First-principles data

* Li4Ga (space group R-3m): DFT (r2SCAN) L* (CIELAB colour) 88, redness (a*) -4, yellowness (b*) 32, CIE 1976 a,b chroma 32
* FeCoAs (space group P-62m, #189): DFT (r2SCAN) Fe-3d N(EF) per eV per Fe atom 0.39, Co-3d N(EF) per eV per Co atom 0.34, As-4s N(EF) per eV per As atom 0.011, As-4p N(EF) per eV per As atom 0.057